According to DFT-PBE, YLiOS [P3m1] has a ρ of 3.337 g/cm³, a mean nearest-neighbour (NN) spacing of 2.186 Å, a cell length a of 3.920 Å, a lattice constant c of 5.380 Å and a ⟨dNN⟩ (S site, 3-fold coordination) of 2.310 Å. At the DFT-PBE level, Li2BC2 [I4/mmm] shows a ρ of 1.646 g/cm³, a mean nearest-neighbour (NN) spacing of 1.736 Å, a cell length a of 2.890 Å, a lattice constant c of 11.77 Å and a ⟨dNN⟩ (Li site, 5-fold coordination) of 2.187 Å. At the DFT-PBEsol level, CdCo2SnO6 [R3] shows a ρ of 7.065 g/cm³, a mean nearest-neighbour (NN) spacing of 1.940 Å, a cell length a of 5.100 Å, a lattice constant c of 13.93 Å and a ⟨dNN⟩ (Co site, 6-fold coordination) of 1.914 Å. At the DFT (LDA) level, Pb2ScTaO6 [P4/mmm] shows a ρ of 9.397 g/cm³, a mean nearest-neighbour (NN) spacing of 2.123 Å, a cell length a of 4.009 Å, a lattice constant c of 8.094 Å and a ⟨dNN⟩ (Pb site, 12-fold coordination) of 2.854 Å. At the DFT-PBEsol level, Ba2ZrTiO6 [Fm-3m] shows a ρ of 6.263 g/cm³, a mean nearest-neighbour (NN) spacing of 2.170 Å, a cell length a of 8.146 Å and a ⟨dNN⟩ (Ba site, 8-fold coordination) of 2.881 Å. According to DFT-r2SCAN, Pb3HgS2Se2 [Cm] has a ρ of 6.600 g/cm³, a mean nearest-neighbour (NN) spacing of 2.739 Å, a cell length a of 15.65 Å, a b lattice parameter of 4.434 Å, a lattice constant c of 9.415 Å and a β (conventional cell) of 126.5 deg. According to DFT-PBE, Mn2NiCo [Pmm2] has a ρ of 8.935 g/cm³, a mean nearest-neighbour (NN) spacing of 2.434 Å, a cell length a of 2.474 Å, a b lattice parameter of 3.937 Å, a lattice constant c of 4.340 Å and a ⟨dNN⟩ (Ni site, 12-fold coordination) of 2.462 Å. At the DFT-r2SCAN level, Lu2Te3 [R-3c] shows a ρ of 7.186 g/cm³, a mean nearest-neighbour (NN) spacing of 3.003 Å, a cell length a of 7.535 Å, a lattice constant c of 20.66 Å and a ⟨dNN⟩ (Te site, 4-fold coordination) of 3.026 Å. In the lab, Lu2Te3 (Fddd) shows a density of 7.8 g/cm³. According to PBE+D3(BJ), Al2TeSe [R3m] has a ρ of 3.942 g/cm³, a mean nearest-neighbour (NN) spacing of 2.549 Å, a cell length a of 3.903 Å and a ⟨dNN⟩ (Al site, 4-fold coordination) of 2.565 Å. At the rVV10 level, Zr3S4Se2 [P-3m1] shows a ρ of 4.297 g/cm³, a mean nearest-neighbour (NN) spacing of 2.618 Å, a cell length a of 3.742 Å, a lattice constant c of 17.84 Å and a ⟨dNN⟩ (Zr site, 6-fold coordination) of 2.634 Å. According to DFT-PBE, BaYbPCl [R3m] has a ρ of 5.161 g/cm³, a mean nearest-neighbour (NN) spacing of 3.000 Å, a cell length a of 4.400 Å, a lattice constant c of 21.69 Å and a ⟨dNN⟩ (Cl site, 6-fold coordination) of 3.260 Å. At the DFT-PBEsol level, TiZr2WSi4 [Pmm2] shows a ρ of 6.741 g/cm³, a mean nearest-neighbour (NN) spacing of 2.583 Å, a cell length a of 3.624 Å, a b lattice parameter of 7.388 Å, a lattice constant c of 4.844 Å and a ⟨dNN⟩ (W site, 10-fold coordination) of 2.747 Å.